| Crystal | System | Functional | Remark | Initial-state Ga 1s binding-energy shift (relative to its element's mean in the defect-free film) [eV] | Initial-state Ga 1s binding-energy shift (relative to the same atom without the defect) [eV] |
|---|---|---|---|---|---|
| InGaZnO₄ (amorphous, low density, 5.53 g/cm³) | Ga atom (with a share of the trapped electrons; neighbours O at 1.87, 1.87 and 1.93 Å; nearest metal In at 2.59 Å; 1.82 Å from the defect) at an O vacancy (charge 0; the missing O was bonded to 3 In and 1 Ga; nearest metals In at 1.5 Å, Ga at 1.8 Å, In at 2.6 Å, In at 2.7 Å and Ga at 3.2 Å) | r2SCAN meta-GGA | not checked against measurements; a learned potential made the glass; includes a lasting rearrangement of the glass; with the core hole its sign may differ | 0.17 | -0.11 |
| amorphous In-Ga oxide (In:Ga = 1:2) | Ga atom (with a share of the trapped electrons; neighbours O at 1.86, 1.96, 2.01 and 2.14 Å; nearest metal In at 2.91 Å; 1.93 Å from the defect) at an O vacancy (charge 0; the missing O was bonded to 1 In and 3 Ga; nearest metals In at 1.8 Å, Ga at 1.9 Å, Ga at 2.3 Å, Ga at 2.3 Å and Ga at 3.2 Å) | r2SCAN meta-GGA | not checked against measurements; a learned potential made the glass; with the core hole its sign may differ | 0.31 | 0.03 |
| amorphous InGaZnO_x (In/Ga/Zn molar ratio 1/3/6) | Ga atom (bonded to 4 O; 2.87 Å from the defect) at an O vacancy holding two H (charge 0; as two H on metals; the missing O was bonded to 1 Ga and 3 Zn; nearest metals Ga at 1.9 Å, Zn at 2.0 Å, Zn at 2.0 Å, Zn at 2.3 Å and Ga at 3.4 Å) | r2SCAN meta-GGA | not checked against measurements; a learned potential made the glass; with the core hole its sign may differ | 0.41 | 0.03 |
| amorphous Ga₂O₃ | Ga atom (bonded to 5 O; 3.46 Å from the defect) at interstitial H (charge -1; as H on metal; nearest metals Ga at 1.6 Å, Ga at 2.8 Å, Ga at 2.9 Å, Ga at 3.0 Å and Ga at 3.2 Å) | r2SCAN meta-GGA | not checked against measurements; a learned potential made the glass; usually not the lowest form at this charge; without the cell's charged background, about 0.2 eV higher per unit of positive charge; with the core hole its sign may differ | -0.04 | -0.27 |
| amorphous InGaZnO_x (In/Ga/Zn molar ratio 1/4/1) | Ga atom (bonded to 4 O; 2.42 Å from the defect) (the lower in shift of 2 such) at interstitial H (charge -1; as a hydroxyl; nearest metals Ga at 2.4 Å, Ga at 2.4 Å, Ga at 2.4 Å, Ga at 2.5 Å and Ga at 2.8 Å) | r2SCAN meta-GGA | not checked against measurements; a learned potential made the glass; it may ionize in a larger cell; metals trap two of the electrons, and in HSE06 such forms are almost never as stable as charge +1; without the cell's charged background, about 0.2 eV higher per unit of positive charge; with the core hole its sign may differ | 0.25 | 0.09 |
| amorphous InGaZnO_x (In/Ga/Zn molar ratio 3/2/1) | Ga atom (bonded to 4 O; 3.22 Å from the defect) at interstitial H (charge -1; as H on metal; nearest metals In at 1.7 Å, Zn at 2.8 Å, In at 3.1 Å, Ga at 3.2 Å and Ga at 3.2 Å) | r2SCAN meta-GGA | not checked against measurements; a learned potential made the glass; usually not the lowest form at this charge; without the cell's charged background, about 0.2 eV higher per unit of positive charge; with the core hole its sign may differ | -0.06 | -0.02 |
| amorphous In-Ga-Zn oxide (In:Ga:Zn = 2:1:3) | Ga atom (bonded to 5 O; 3.00 Å from the defect) at interstitial H (charge -1; as a hydroxyl; nearest metals Zn at 2.4 Å, Ga at 2.5 Å, In at 2.7 Å, In at 2.7 Å and In at 2.7 Å) | r2SCAN meta-GGA | not checked against measurements; a learned potential made the glass; metals trap two of the electrons, and in HSE06 such forms are almost never as stable as charge +1; includes a lasting rearrangement of the glass; without the cell's charged background, about 0.2 eV higher per unit of positive charge; with the core hole its sign may differ | -0.04 | -0.07 |
| amorphous In-Ga-O with In:Ga = 1:1 | Ga atom (bonded to 4 O; 3.48 Å from the defect) at an O vacancy holding one H (charge -1; as H on metal; the missing O was bonded to 3 In; nearest metals In at 1.7 Å, In at 1.9 Å, In at 2.4 Å, Ga at 3.4 Å and In at 3.4 Å) | r2SCAN meta-GGA | not checked against measurements; a learned potential made the glass; metals trap two of the electrons, and in HSE06 such forms are almost never as stable as charge +1; without the cell's charged background, about 0.2 eV higher per unit of positive charge; with the core hole its sign may differ | -0.18 | 0.00 |
| amorphous InGaZnO_x (In/Ga/Zn molar ratio 2/3/1) | Ga atom (bonded to 5 O; to 4 O without the defect; 2.96 Å from the defect) at interstitial H (charge -1; as H on metal; nearest metals Zn at 1.6 Å, Ga at 1.9 Å, Zn at 2.3 Å, Ga at 2.8 Å and Ga at 3.0 Å) | r2SCAN meta-GGA | not checked against measurements; a learned potential made the glass; usually not the lowest form at this charge; without the cell's charged background, about 0.2 eV higher per unit of positive charge; with the core hole its sign may differ | -0.21 | -0.32 |
| amorphous InGaZnO_x (In/Ga/Zn molar ratio 1/3/2) | Ga atom (neighbours O at 1.81, 1.82 and 1.84 Å; H at 1.72 Å; nearest metal Zn at 2.94 Å; 1.72 Å from the defect) at an O vacancy holding one H (charge +1; as H on metal; the missing O was bonded to 1 In and 2 Ga; nearest metals Ga at 1.9 Å, Ga at 1.9 Å, In at 2.7 Å, Zn at 3.4 Å and In at 3.5 Å) | r2SCAN meta-GGA | not checked against measurements; a learned potential made the glass; without the cell's charged background, about 0.2 eV higher per unit of positive charge; with the core hole its sign may differ | 0.71 | 0.69 |
| amorphous InGaZnO_x (In/Ga/Zn molar ratio 2/1/1) | Ga atom (bonded to 5 O; 3.91 Å from the defect) at an O vacancy holding one H (charge +1; as H on metal; the missing O was bonded to 4 In; nearest metals In at 2.0 Å, In at 2.3 Å, In at 2.5 Å, In at 2.7 Å and In at 3.6 Å) | r2SCAN meta-GGA | not checked against measurements; a learned potential made the glass; without the cell's charged background, about 0.2 eV higher per unit of positive charge; with the core hole its sign may differ | -0.13 | 0.23 |
| amorphous In-Ga-O with In:Ga = 3:1 | Ga atom (bonded to 5 O; to 4 O without the defect; 1.94 Å from the defect) at an O vacancy (charge +2; the missing O was bonded to 3 In and 1 Ga; nearest metals Ga at 1.9 Å, In at 2.3 Å, In at 2.5 Å, In at 2.5 Å and In at 3.4 Å) | r2SCAN meta-GGA | not checked against measurements; a learned potential made the glass; includes a lasting rearrangement of the glass; without the cell's charged background, about 0.2 eV higher per unit of positive charge; with the core hole its sign may differ | 0.20 | -0.19 |
| amorphous InGaZnO_x (In/Ga/Zn molar ratio 1/1/4) | Ga atom (bonded to 4 O; 3.94 Å from the defect) at an O vacancy (charge +2; the missing O was bonded to 1 In, 1 Ga and 1 Zn; nearest metals In at 2.2 Å, Zn at 2.3 Å, Ga at 2.8 Å, Zn at 3.1 Å and Zn at 3.4 Å) | r2SCAN meta-GGA | not checked against measurements; a learned potential made the glass; without the cell's charged background, about 0.2 eV higher per unit of positive charge; with the core hole its sign may differ | 0.19 | 0.12 |
| amorphous Ga-Zn-O with Ga:Zn = 1:1 | Ga atom (with a share of the trapped electrons; neighbours O at 1.88, 1.88 and 1.92 Å; nearest metal Ga at 2.48 Å; 4.72 Å from the defect) at an O vacancy holding one H (charge -1; as H on metal; the missing O was bonded to 2 Ga and 1 Zn; nearest metals Ga at 1.9 Å, Zn at 1.9 Å, Ga at 2.4 Å, Zn at 3.2 Å and Ga at 3.3 Å) | r2SCAN meta-GGA | not checked against measurements; a learned potential made the glass; metals trap two of the electrons, and in HSE06 such forms are almost never as stable as charge +1; without the cell's charged background, about 0.2 eV higher per unit of positive charge; with the core hole its sign may differ | -0.37 | -0.45 |
| amorphous Ga-Zn oxide (Ga:Zn = 2:1) | Ga atom (bonded to 4 O; 3.98 Å from the defect) at an O vacancy (charge 0; the missing O was bonded to 3 Ga; nearest metals Ga at 1.6 Å, Ga at 1.7 Å, Ga at 2.4 Å, Ga at 2.8 Å and Zn at 3.1 Å) | r2SCAN meta-GGA | not checked against measurements; a learned potential made the glass; includes a lasting rearrangement of the glass; with the core hole its sign may differ | -0.63 | -0.11 |
| amorphous In-Ga-Zn oxide (In:Ga:Zn = 5:1:6) | Ga atom (bonded to 4 O; 2.87 Å from the defect) at interstitial H (charge +1; as a hydroxyl; nearest metals Zn at 2.2 Å, Zn at 2.5 Å, In at 2.6 Å, In at 2.7 Å and Ga at 2.9 Å) | r2SCAN meta-GGA | not checked against measurements; a learned potential made the glass; without the cell's charged background, about 0.2 eV higher per unit of positive charge; with the core hole its sign may differ | -0.02 | 0.07 |
| amorphous InGaZnO_x (In/Ga/Zn molar ratio 1/2/1) | Ga atom (bonded to 4 O; 3.67 Å from the defect) at an O vacancy (charge 0; the missing O was bonded to 2 Ga and 1 Zn; nearest metals Zn at 1.6 Å, Ga at 1.6 Å, Ga at 1.6 Å, Ga at 3.1 Å and Ga at 3.3 Å) | r2SCAN meta-GGA | not checked against measurements; a learned potential made the glass; with the core hole its sign may differ | 0.06 | -0.09 |